{"formula": "Nb-doped Ti(0001) (one substitutional Nb in the topmost layer)", "xc": "rev-vdW-DF2", "remark": "magnetic, but relaxed without spin", "Δz of Nb from the topmost clean-surface atoms (positive outward) [angstrom]": -0.25, "Nb offset from the lattice site [angstrom]": 0.25, "nearest Nb–Ti separation [angstrom]": 2.66, "atoms-in-molecules (AIM) charge of niobium [e]": -1.19, "largest shift in a host atom's position [angstrom]": 0.14}